Computed values

BaAu5Ge2 (space group Immm) was studied in r2SCAN meta-GGA, where its occupation n_4p per Ge atom equals 3.2 and its Ge 4p-band center vs. E_F (occupied states) equals -3.48 eV. Within r2SCAN meta-GGA, Ta4V3Rh (space group P4/mmm) is found to have a distance between the nearest tantalum and vanadium atoms of 2.71 Å and a distance between the nearest tantalum and rhodium atoms of 2.74 Å. Within r2SCAN meta-GGA, RuIr5B4 (space group C2/m) is found to have a CIELAB lightness L* of 77, a CIE a* of 1, a colour coordinate b* of 6 and a C* value in CIELAB color space of 6. Rb2NbCl6 (space group I4/mmm) was studied in r²SCAN+rVV10, where its effective mass of electrons in the (001) plane equals 2.5 m0 and its m_e* along c equals 1.4 m0. NH4MnBr3 (space group P63) was studied in HSE06 hybrid DFT, where its max abs(m) in Mn atomic spheres equals 4.54 μ_B. Ca2Au7Ga2 (space group C2/m) was studied in r2SCAN meta-GGA, where its hyperbolic window width equals 0.00 eV and its interband ε_2 averaged over 800–2500 nm equals 43. Ba2HfIrO6 (space group Fm-3m) was studied in r2SCAN meta-GGA, where its plasma frequency equals 1.96 eV, its v_F,rms equals 2.37 ×10⁵ m/s, its ρ_0 × λ equals 31.9 ×10⁻¹⁶ Ω m² and its current spin polarisation P equals -100 %. Within r2SCAN meta-GGA, UIr (space group Cmcm) is found to have a ΔH_f of -0.68 eV atom⁻¹. Within r²SCAN+rVV10, KAuPaTe3 (space group Cmcm) is found to have an occupation n_3p per K atom of 6.0, an occupied K 3p band centre relative to the VBM of -14.68 eV, an occupation n_5d per Au atom of 9.7, an occupied Au 5d band centre relative to the VBM of -4.52 eV, an occupation n_6d per Pa atom of 2.6 and an occupation n_5f per Pa atom of 1.9. Within r²SCAN+rVV10, KLi2I3 (space group P-4m2) is found to have an effective mass of electrons in the (001) plane of 0.32 m0 and a m_e* along c of 0.44 m0. Within r2SCAN meta-GGA, MgHf2ZrN (space group P4/mmm) is found to have a plasma frequency of 3.89 eV, a v_F,rms of 4.22 ×10⁵ m/s, a ρ_0 × λ of 14.5 ×10⁻¹⁶ Ω m², a smallest principal plasma frequency of 3.69 eV, a Drude plasma energy (maximum over directions) of 4.27 eV and a best-axis ρλ of 12.2 ×10⁻¹⁶ Ω m². Within r2SCAN meta-GGA, Ce2GeTaN5 (space group Cmc21) is found to have a mean atomic volume of 12.9 A^3/atom. Within r2SCAN meta-GGA, ScMgRhGa (space group F-43m) is found to have a mean atomic volume of 16.7 A^3/atom. TlVTeO6 (space group P312) was studied in r2SCAN meta-GGA, where its stiffness coefficient c11 equals 171 GPa, its stiffness coefficient c12 equals 104 GPa, its stiffness coefficient c13 equals 24.2 GPa, its stiffness coefficient c33 equals 44.1 GPa, its stiffness coefficient c44 equals 14.8 GPa and its stiffness coefficient c15 equals -7.7 GPa. Ba2BiO4 (space group C2) was studied in r2SCAN meta-GGA, where its energy above hull (E_hull) equals 0.0 meV per atom, its atomisation energy per atom equals 4.76 eV atom⁻¹, its ρ equals 7.02 g/cm^3 and its energy of formation including the spin-orbit interaction equals -2.165 eV atom⁻¹. U6O11 (space group Cm) was studied in r²SCAN+U, where its conduction-band density-of-states effective mass equals 6.8 m0, its conduction band effective density of states N_c at 300 K equals 4.4e+20 cm⁻³, its gap to the next-higher conduction band in the same spin channel equals 0.01 eV, its separation between E_c↑ and E_c↓ equals 0.19 eV, its hole eff. mass equals 15 m0 and its density of states effective mass of holes equals 12 m0. TiNiZnAl (space group F-43m) was studied in r2SCAN meta-GGA, where its stiffness coefficient c11 equals 188 GPa, its stiffness coefficient c12 equals 131 GPa and its stiffness coefficient c44 equals 102 GPa. Within r2SCAN meta-GGA, KPtSn3 (space group I4mm) is found to have an unscreened intraband plasma energy of 4.21 eV, an unscreened plasma energy (minimum over polarisation directions) of 3.99 eV, a lowest bulk plasmon energy of 12.12 eV, a localized surface plasmon resonance quality factor −ε_1/ε_2 at 633 nm of 0.45, a solar absorptivity of the opaque material of 39 % and a visible light transmittance of a 10 nm film of 35 %. Within r2SCAN meta-GGA, Sc3ZrRu4 (space group R-3m) is found to have an average net Bader charge per Sc atom of 1.50 e, an average net Bader charge per Zr atom of 1.48 e and an average net Bader charge per Ru atom of -1.49 e. Within r2SCAN meta-GGA, MgZr2Ge2 (space group P4/mbm) is found to have an absorptive part of the interband relative permittivity at 3 eV of 16 and an absorptive part of the interband relative permittivity at 5 eV of 12. CrMn2GaC (space group P4/mmm) was studied in r2SCAN meta-GGA, where its stiffness coefficient c11 equals 306 GPa, its stiffness coefficient c12 equals 44.5 GPa, its stiffness coefficient c13 equals 67.0 GPa, its stiffness coefficient c33 equals 353 GPa, its stiffness coefficient c44 equals 85.3 GPa and its stiffness coefficient c66 equals 66.9 GPa. stannite Cu2HgGeS4 (space group I-42m) was studied in r2SCAN meta-GGA, where its hydrostatic pressure coefficient of the energy gap equals 36.6 meV/GPa, its calculated derivative of the band gap with respect to ln V equals -2.80 eV, its calculated slope of the minimum direct gap vs. ln(V/V_0) equals -2.80 eV and its incompressibility K equals 76.6 GPa. Within r²SCAN+rVV10, K3Ge2I7 (space group I4/mmm) is found to have a calculated band-gap energy of 0.85 eV. ordered Sr0.25Ca0.75S (space group Cmmm) was studied in r2SCAN meta-GGA, where its Pugh's ratio B/G equals 1.45, its longitudinal speed of sound equals 6.26 km/s, its transverse speed of sound equals 3.75 km/s, its average speed of sound equals 4.15 km/s, its Debye temperature equals 427 K and its minimum phonon thermal conductivity equals 0.91 W/(m K).